Computed values

Fe2Pt3Pd3 in P-4m2 by GGA-PBE → density of states within about 0.2 eV of the Fermi level 1.039 states/eV per atom, spin polarisation near the Fermi level -37.64 %, largest spin moment on one atom 3.271 μB
8H-ZnS in P63mc, -0.75% uniaxial strain along [0001] by GGA-PBE → energy relative to the unstrained cell 0.505 meV/atom, uniaxial stress, positive in tension -0.862 GPa
Sn3Ge4Si3 in Cm by GFN1-xTB (tight binding) → lowest optical phonon at the zone centre (negative if imaginary) 26.57 cm⁻¹
calcite-type GaBO3, +3% biaxial strain in the (10-10) plane, other dimensions held by LDA → calculated smallest direct gap 3.389 eV
Al3GaSb2As2 in Cmm2, +1.2% biaxial strain in the (001) plane by LDA → volume 25 Å³/atom
ordered Hg0.75Zn0.25S0.5Se0.5 in Cm by MACE-MPA-0 (machine-learned potential) → lowest optical phonon at the zone centre (negative if imaginary) 21.66 cm⁻¹
YHF in F-43m, at 8 GPa by optB86b-vdW → density of states within about 0.2 eV of the Fermi level 0.383 states/eV per atom, mean Fermi velocity 4.617 10⁵ m/s
ordered Si0.125Ge0.875 in P-43m by Tersoff (force field) (remark: without LO-TO splitting) → highest zone-center phonon 411 cm-1
MnFePtNi5 in Immm, +2% uniaxial strain along [001] by LDA → magnetic moment 1.2 μB/atom
GeSi2N4 in P2_1/m, +0.8% biaxial strain in the (001) plane by GGA-PBE → longest distance from N to its first shell of neighbours 1.871 Å, strain normal to the (001) plane -0.578 %
rosiaite-type CaSb2O6 by GGA-PBEsol → hole mass (harmonic mean over directions) 3.211 m_e
HfZrTiGeO8 in I-4 by MACE-MPA-0 (machine-learned potential) → volume 11 Å³/atom